First-principles data

Q: What does PET-MAD-S 1.6 (machine-learned potential) give for Ca substituting for Sr in Sr2TiNbO6 (I4/m) (1 in 6)?
A: The substitution energy E_sub is 0.46 eV.

Q: What does DFT (PBE) give for Na substituting for Ca in BaCaNb2O6 (P4mm) (1 in 4)?
A: The substitution energy E_sub is 0.68 eV.

Task: estimate the r2SCAN meta-GGA result for a silicon dopant on an arsenic site (site 5 of 5) in Al4As5Ga2P (P3m1) (1 in 15) (remark: doubtful: it includes the strain energy of another functional's geometry).
Answer: substitution energy E_sub 2.48 eV

Q: What does DFT-LDA give for a tin dopant on an arsenic site in ilmenite-type AsLiO3 (1 in 8) (remark: doubtful)?
A: The substitution energy E_sub is 1.71 eV.

Q: What does DFT (PBE) give for a tin dopant on an aluminum site in α-Al2O3 (1 in 16)?
A: The substitution energy E_sub is 6.96 eV.

Task: estimate the MACE-MPA-0 (machine-learned potential) result for a cadmium dopant on an aluminum site (12-fold site) in Al2CuIr (Cmme) (under +1.2% of biaxial strain in the (010) plane (on the ordered crystal's own axes), 1 in 16).
Answer: substitution energy E_sub 2.15 eV

Task: estimate the r2SCAN meta-GGA result for Sn substituting for Bi in Li2NbBiO6 (R3) (1 in 4) (remark: doubtful: it includes the strain energy of another functional's geometry).
Answer: substitution energy E_sub -0.92 eV

Q: What does SevenNet-l3i5+D3(BJ) (machine-learned potential) give for a magnesium dopant on an aluminum site in ordered Ga0.5Al0.5N (R3m) (1 in 7)?
A: The substitution energy E_sub is 2.55 eV.

Q: What does DFT-LDA give for a cesium dopant on a potassium site in F6K2Pt (P-3m1) (1 in 12) (remark: doubtful: it includes the strain energy of another functional's geometry)?
A: The substitution energy E_sub is 0.11 eV.

Q: What does revPBE give for a gallium dopant on a chromium site in rhombohedral perovskite CrLaO3 (1 in 8) (remark: doubtful: it includes the strain energy of another functional's geometry)?
A: The substitution energy E_sub is 0.73 eV.

Task: estimate the DFT (PBE) result for a nitrogen dopant on an oxygen site (site 1 of 2) in Ca2Cu3O6Sr (P2/m) (1 in 12).
Answer: substitution energy E_sub 4.39 eV

Q: What does r2SCAN meta-GGA give for Ta substituting for Nb in NbMoB4 (P6/mmm) (1 in 4) (remark: doubtful: it includes the strain energy of another functional's geometry)?
A: The substitution energy E_sub is 0.06 eV.

Q: What does r2SCAN meta-GGA give for a gallium dopant on a tin site (site 1 of 2) in MgO10Sn4Zn (Amm2) (1 in 12) (remark: doubtful: it includes the strain energy of another functional's geometry)?
A: The substitution energy E_sub is 1.51 eV.

Q: What does DFT (PBEsol) give for an oxygen dopant on a nitrogen site in MoNTi (C2/c) (1 in 10)?
A: The substitution energy E_sub is -1.26 eV.

Task: estimate the r2SCAN+rVV10 result for palladium on a lattice site in fcc Ir (Fm-3m) (1 in 27) (remark: doubtful: it includes the strain energy of another functional's geometry).
Answer: substitution energy E_sub 0.54 eV

Task: estimate the MACE-MPA-0 (machine-learned potential) result for a gallium dopant on a titanium site (site 3 of 3) in Ba2O9SrTi3 (P4mm) (1 in 6).
Answer: substitution energy E_sub 5.26 eV